DFT results

crystal, symmetry, method, result
SrNpBr6, R-3, r2SCAN+U, volume 36.6 Å³/atom
Ta3Nb4Ru, P4/mmm, DFT-r2SCAN, "electrons per atom (filled shells, Ta 5d) 3.9; band centre from the Fermi level (filled shells, Ta 5d) -1.75 eV; electrons per atom (filled shells, Nb 4d) 4.2; band centre from the Fermi level (filled shells, Nb 4d) -2.04 eV; electrons per atom (filled shells, Ru 4d) 7.3; band centre from the Fermi level (filled shells, Ru 4d) -2.97 eV"
KLiThS3, Cmcm, r2SCAN+rVV10, "band centre from the valence band top (filled shells, S 3p) -1.18 eV"
NaCeSn2Br8, P2/m, r2SCAN+U, net moment 0.08 μB/atom
Sr2NiUO6, P2_1/c, r2SCAN+U, distance to the next valence band of its spin 0.06 eV
C12H8CdN8S2, P-1, DFT-HSE06, calculated least direct gap 4.29 eV; calculated band gap with spin-orbit coupling 4.26 eV
Hf2(PO4)2(SO4), Cc, DFT-r2SCAN, "electrons per atom (filled shells, O 2p) 5.0; band centre from the valence band top (filled shells, O 2p) -2.93 eV"
Ti3InN, Pm-3m, DFT-r2SCAN, permittivity at 633 nm (ε1) 13; permittivity at 633 nm (ε2) 18
SrCa7Mn6Cr2O23, P1, r2SCAN+U, net moment 0.15 μB/atom
La3Zn8Al3, Immm, DFT-r2SCAN, "electrons per atom (filled shells, Al 3p) 2.7; band centre from the Fermi level (filled shells, Al 3p) -2.87 eV"
Hf4GeC2, Cmcm, DFT-r2SCAN, states at the Fermi level per eV per atom of its element (Hf 5d) 0.46; states at the Fermi level per eV per atom of its element (Ge 4s) 0.006; states at the Fermi level per eV per atom of its element (Ge 4p) 0.19; states at the Fermi level per eV per atom of its element (C 2p) 0.090
Ba2GaBi3, Pmm2, r2SCAN+rVV10, reflectance (450 nm) 45 %; reflectance (550 nm) 45 %; reflectance (633 nm) 41 %; reflectance (650 nm) 40 %